DFT results

compound; case; functional; remark; Δ_rE for separately adsorbed species [eV]
the reaction HCOOH* → HCOO* + H* on Mo(110) precovered with 5.3 Cl per nm²; 1.12 nm² cell; rev-vdW-DF2; "not checked against measurements; the layer rearranges into a higher form than its reference, and a lower one may exist"; -1.27
decomposition of adsorbed SiHN(C(CH3)(NCH3))(CH3) to adsorbed N,N'-dimethylacetamidinate and adsorbed SiH over Ru(0001); Me-amd: N,N'-dimethylacetamidinate; optB88-vdW//rev-vdW-DF2; not checked against measurements; -0.15